Calculated properties

- amorphous InGaZnO4 cooled from the melt at 3 K/ps, In atom (bonded to 6 O; 3.52 Å from the defect) at an O vacancy holding two H (charge +2; as one H on metal and a hydroxyl; the missing O was bonded to 2 In and 1 Ga; nearest metals Ga at 1.9 Å, In at 2.0 Å, In at 2.3 Å, Ga at 3.3 Å and Zn at 3.6 Å): HSE06 on r2SCAN geometries (remark: such values missed their lab check, which had only other elements; a learned potential made the glass; the sign means little, as η is near 1) ¹¹⁵In NQCC (C_Q) -146 MHz
- a-In–Ga–Zn–O with cation ratio In:Ga:Zn = 10:1:1, In atom (bonded to 7 O at 2.13 to 2.63 Å), no defects, quench #4: LAK on r2SCAN geometries (remark: such values missed their lab check, which had only other elements; a learned potential made the glass) ¹¹⁵In NQCC (C_Q) 170 MHz
- a-In–Ga–Zn–O with cation ratio In:Ga:Zn = 4:1:1, In atom (bonded to 5 O and 1 H; to 5 O without the defect; 2.02 Å from the defect) at interstitial H (charge -1; as H on metal; nearest metals In at 1.8 Å, In at 2.0 Å, In at 2.4 Å, In at 3.2 Å and In at 3.6 Å): LAK on r2SCAN geometries (remark: such values missed their lab check, which had only other elements; a learned potential made the glass; the structure isn't a minimum in HSE06; usually not the lowest form at this charge; includes a lasting rearrangement of the glass) ¹¹⁵In NQCC (C_Q) 279 MHz
- a-In–Ga–Zn–O with cation ratio In:Ga:Zn = 2:1:3, In atom (bonded to 6 O at 2.03 to 2.37 Å), no defects, quench #2: r2SCAN with semicore states (remark: such values missed their lab check, which had only other elements; a learned potential made the glass) ¹¹⁵In NQCC (C_Q) -307 MHz